Formula & System & Method & Remark & Energy of the activated complex relative to the free gas and the bare glass [eV] & Energy barrier relative to the most stable pre-reaction complex at the bond [eV] \\
\hline
amorphous-phase As$_{2}$Se$_{3}$ & reaction As-As + HF → As-F + H-As of one molecule with one As-As bond, 3 typical bonds, averaged & PBE0-D3(BJ) on r2SCAN+rVV10 geometries & barely checked against measurements; a learned potential made the glass; probably about 0.2 eV too low, to judge by coupled cluster on molecules; at some sites a higher saddle may lie on the way & 1.66 & 1.86 \\